First-principles data

crystal; symmetry; theory; remark; energy of mixing from Ba3MgO and Sr3MgO in the Pm-3m structure [meV/atom]
Ba2SrMgO; P4/mmm; LAK; doubtful: the cell and its end members may not have kept one structure; 5.291